Simulation summary

We ran PBEsol on the (100) surface of NbP2 [C2/m] (15.4 Å film) and found that its γ$_{surf}$ is 2.45 J/m^2.
We ran AM05 on the (100) surface plane of NiZrP$_{2}$ [P4/nmm, #129] (slab thickness = 3.6 Å) (remark: doubtful: it includes the strain energy of another functional's geometry) and found that its γ$_{surf}$ is 1.75 J/m^2.
We ran PBE+rVV10L on the (101) surface plane of Ni$_{2}$B [I4/mcm, #140] (slab thickness = 6.5 Å) (remark: doubtful: it includes the strain energy of another functional's geometry) and found that its γ$_{surf}$ is 2.63 J/m^2.
We ran PBE on the (10-10) surface of wurtzite InSb [P63mc] (12.0 Å film) (remark: doubtful: it includes the strain energy of another functional's geometry) and found that its γ$_{surf}$ is 0.33 J/m^2.